1. Mg5Ni (P4/mmm): OFR2 V/N 18.9 Å^3/atom
2. monoclinic ordered Al0.5In0.25Ga0.25Te0.5Se0.25S0.25 (No. 8): PET-OMat-S+D3(BJ) (machine-learned potential) V/N 28.3 Å^3/atom
3. monoclinic PbSiC (No. 8): HSE06 hybrid DFT V/N 22.5 Å^3/atom
4. InGa5P5Sb (P3m1), -1.2% biaxial strain in the (0001) plane: sX-LDA V/N 21.7 Å^3/atom